Simulation summary

When CsIn<sub>2</sub>P [I4<sub>1</sub>/amd, No. 141] is calculated with SOGGA11, the DOS near E<sub>F</sub> (about ±0.2 eV) is 0.661 states/eV per atom.
When Hf<sub>2</sub>Co [I4/mcm, No. 140] is calculated with HSE12+SOC, the DOS near E<sub>F</sub> (about ±0.2 eV) is 0.630 states/eV per atom.
When RhGa2Al6 [P-62m] is calculated with WC, the DOS near E<sub>F</sub> (about ±0.2 eV) is 0.279 states/eV per atom.
When Sr<sub>2</sub>ZrTaO<sub>6</sub> [Fm-3m, No. 225] (on the lattice of Ba2ZrTaO6) is calculated with HSEsol+SOC, the DOS near E<sub>F</sub> (about ±0.2 eV) is 0.177 states/eV per atom.